Simulation summary

tetragonal yttrium dicarbide, N_C defect, substitution level 1/16 by SCAN+rVV10 => DOS near EF (about ±0.4 eV) 0.242 states/eV per atom
monoclinic Ca3Pt6PdB2 (#12), neutral V_Pt defect (12-fold site), relative to the pure elements, supercell of 36 atoms by r2SCAN+SOC (remark: doubtful: it includes the strain energy of another functional's geometry) => formation energy E_f 2.3 eV
rhombohedral Ru2PtNi(11-20) surface (#160), 5.3 Å thick film by SOGGA => work function Φ 4.8 eV
monoclinic In2Sn(001) surface (#12), 13.0 Å thick film by MS-B86bl => work function Φ 4.0 eV